Simulation summary

Crystal; Symmetry; Theory; Result
C15H14O7; No. 4; r²SCAN+rVV10 shifted to the HSE06 gap; "direct absorption onset at α = 1 μm⁻¹ 4.45 eV; computed absorption onset relative to the band gap 0.01 eV; direct absorption onset at α = 10 μm⁻¹ 4.55 eV; absorption coefficient at 589 nm from direct transitions 0.00 per μm; theoretical maximum power conversion efficiency of a 0.5 μm thick solar cell from direct absorption 0.0 %"
LiZr3In4; No. 123; DFT-r2SCAN; density of states at the Fermi energy 0.49 per eV per atom
LaMg3Bi3; No. 148; r²SCAN+rVV10; "formation energy relative to the convex hull 0.0 meV per atom; cohesive energy (E_coh) 3.08 eV/atom; theoretical density 6.18 g/cm^3; formation energy with SOC -0.580 eV/atom"
NaZn(OH)3·3H2O; P-1; r²SCAN+rVV10; "hole effective mass at 21 degrees from the crystallographic a direction 2.7 m_0; hole effective mass at 3° from [110] 6.0 m_0"